Calculated properties

BaCu2GeSe4 (P3_121, no. 152), La_{Ba}; DD-RSH-CAM; E(1+/0) - E_VBM 2.12 eV; E_CBM - E(1+/0) 0.01 eV
AsSF (P2_1/m, no. 11), N_{S}; r2SCAN+rVV10 with HSE06 band edges (remark: further charges may be stable); E(0/1-) - E_VBM 1.57 eV; E_CBM - E(0/1-) 1.88 eV